DFT results

With r²SCAN+U, we obtain for MgV4O5 (C2/m, No. 12) a net magnetization of 0.00 Bohr magnetons per atom.
Calculations on MnVSiO5 (Cc, No. 9) with HSE06 yield a theoretical band gap Eg of 2.49 eV.
Calculations on BiTi3N3 (P4/nmm, No. 129) (no spin) with r2SCAN yield a V/N of 13.8 Å^3/atom.
With r2SCAN, we obtain for eta-Fe5Si3 a mass density of 6.61 g cm⁻³, a decomposition energy ΔEd (compound minus competing phases) of 6 meV atom⁻¹, an E_coh of 4.91 eV per atom and a total DOS at the Fermi energy of 0.55 per eV per atom. In the lab, it shows a density of 6.55 g/cm³ (hexagonal).
With r²SCAN+rVV10, we obtain for Cu3AlP2 (Pmm2, No. 25) a V/N of 15.2 Å^3/atom.
Calculations on Ni2Fe10O15(SeO3)2 (R32, No. 155) with r²SCAN+U+rVV10 yield a V/N of 10.9 Å^3/atom.
With r2SCAN, we obtain for Ra2SiO4 (C2/m, No. 12) a mass of H₂O taken up from ice in the first step relative to the material's initial mass of 13.2 %.
With r²SCAN+rVV10, we obtain for a (3 1 0)-oriented surface of CO (Pnma, No. 62) a surface energy of 0.05 J/m^2.
Calculations on Ca3N2 (R-3c) with DD-RSH-CAM yield a theoretical band gap Eg of 2.02 eV. As measured, Ca3N2 (α, anti-bixbyite, Ia-3) has a band gap of 1.55 eV.
With r2SCAN, we obtain for a (0 1 3)-oriented surface of WCoBe (Imma, No. 74) a WF of 4.56 eV.
Calculations on CoBTe3 (R-3) with r²SCAN+rVV10 yield a V/N of 20.9 Å^3/atom.
Calculations on TlCuFe2Se2S2 (I-4m2, No. 119) (transition: Néel) with r²SCAN fit to orders, Monte Carlo yield a T_N from exchange constants fitted to spin-configuration energies of 767 K.
Calculations on BaIn2RuO6 (R3, No. 146) with r2SCAN yield a mass density of 7.07 g cm⁻³, a decomposition energy ΔEd (compound minus competing phases) of 68 meV atom⁻¹, an E_coh of 4.90 eV per atom and a total DOS at the Fermi energy of 0.16 per eV per atom.
Calculations on Ga3Br5 (I41/acd) with r²SCAN+rVV10 yield a theoretical Eg (direct) of 2.91 eV.
Calculations on Sr4O2(SO4)S (P1, No. 1) with r2SCAN yield a mass density of 4.00 g cm⁻³, a decomposition energy ΔEd (compound minus competing phases) of 109 meV atom⁻¹ and an E_coh of 5.02 eV per atom.
With r2SCAN, we obtain for Ru3In2Sn5 (I-43m) (no spin) a mass density of 9.01 g cm⁻³, an E_coh of 4.10 eV per atom and a total DOS at the Fermi energy of 0.545 per eV per atom.